Calculated properties

At the DFT (LDA) level, HfCrN in P4/nmm shows a theoretical VBM–CBM gap of 0.0 eV. At the DFT (r2SCAN) level, VNi₂Ge in No. 11 shows a volume per atom of 12 Å3/atom. According to r²SCAN+SOC, substitutional O on the F site (2-fold site) in In₂AlF₆ in No. 12 (8.33% O substitution) (remark: doubtful: the average over energy may be far from the value at the Fermi level itself, and can even change the other way) has a mean density of states in a window of roughly ±0.4 eV centred on EF of 0.148 states/eV per atom. According to optB88-vdW, SbAs₃Te₃ in No. 8 (remark: doubtful: it includes the strain energy of another functional's geometry) has a mixing enthalpy with respect to R3̄m Sb₄Te₃ and R3̄m As₄Te₃ of 3.169 meV atom⁻¹. At the HSE12 level, the (010) facet of CsThS₂F in No. 11 (4.2 Å thick) shows a theoretical VBM–CBM gap of 3.9 eV. According to DFT (PBEsol), Sr₂O₅I in No. 5 has a formation enthalpy of -1.8 eV atom⁻¹. At the hybrid DFT (HSE06) level, Pt substituting for Mn in H2MnPCO6 in C2/m (1 in 4) shows a lattice parameter a of 6.140 Å, a lattice constant b of 15.11 Å, a c lattice constant of 5.513 Å, a mean dopant–neighbour distance over the 6 closest atoms of 2.282 Å and a per-atom volume change ΔV/V0 of 1.303 %. According to DFT (PBEsol), substitutional Na on the vanadium site (site 2 of 4) in SrV₄O₁₀ in No. 2 (1/8 substitution) has an energy of substitution of 5.5 eV. At the DFT (PBEsol) level, the (001) facet of YRuO₄ in No. 14 (7.2 Å thick) shows a mean density of states in a window of roughly ±0.2 eV centred on EF of 0.407 states/eV per atom. According to PBEsol+D3(BJ), substitutional As on the Te site (next to 4 Hg) in CdHgSeTe in No. 115 (1/8 substitution) has an energy of substitution of 0.9 eV. At the hybrid DFT (HSE06) level, the (100) facet of Au₂GeSb in No. 59 (12.5 Å thick) shows a mean density of states in a window of roughly ±0.2 eV centred on EF of 0.351 states/eV per atom. According to vdW-DF-cx, the (100) facet of LaIr₂In₂ in No. 139 (6.4 Å thick) has an electron work function of 3.9 eV. At the PBE0 level, YSc₂Al₂N₅ in No. 12 shows a theoretical VBM–CBM gap of 2.6 eV. At the DFT (PBEsol) level, substitutional Cl on the Se site (site 2 of 2) in La₄SbSe₃ in No. 47 (1/12 substitution) shows an energy of substitution of 0.7 eV. According to r²SCAN+D3(BJ)-ATM, a neutral Y vacancy in YB in No. 166 (supercell of 28 atoms, under boron-rich conditions) has a formation enthalpy of 1.8 eV. At the rMS-RPBEl level, CaZn4Ge3 in P4/mmm shows a mean density of states in a window of roughly ±0.4 eV centred on EF of 0.200 states/eV per atom. According to DFT (r2SCAN), the (100) surface of Ti2RuB2 in P4/mbm (8.7 Å film) has an electron work function of 3.8 eV. At the rev-vdW-DF2 level, Al2Ga4Te3S3 in Cm shows a formation enthalpy of -0.6 eV atom⁻¹. At the DFT (PBEsol) level, a neutral Zn-on-Y antisite in Y2CoZn in Fm-3m (32-atom cell, from the pure elements) (remark: doubtful: the cells may be in different spin or electronic states, so their differences needn't come from the stated change) shows a formation enthalpy of 1.1 eV. According to DFT (r2SCAN), the (001) surface of Rh2B in Pnnm (7.9 Å film) has a mean distance to the closest neighbouring atom of 2.061 Å, a film thickness measured between the outermost atomic centers of 6.285 Å and a shortest nearest-neighbor distance of 2.038 Å. According to DFT (r2SCAN), substitutional Nb on the Mo site (next to 2 Mo and 6 Ta) in Ta₅Mo₃ in No. 25 (1/12 substitution) has a lattice parameter a of 3.221 Å, a lattice constant b of 6.471 Å, a c lattice constant of 6.562 Å, a mean dopant–neighbour distance over the 8 closest atoms of 2.805 Å and a per-atom volume change ΔV/V0 of 0.482 %. At the DFT (r2SCAN) level, the (100) surface of LaRuGe in P4/nmm (4.3 Å film) shows an electron work function of 3.3 eV. At the DFT (r2SCAN) level, HfRhGe in P31m shows a mean density of states in a window of roughly ±0.4 eV centred on EF of 0.529 states/eV per atom. According to DFT (r2SCAN), substitutional As on the Te site in Ag₂In₂S₃Te in No. 5 (20% As substitution) has a total spin moment ms of the cell of 1 Bohr magnetons and a highest spin moment of any atom of 0.314 Bohr magnetons.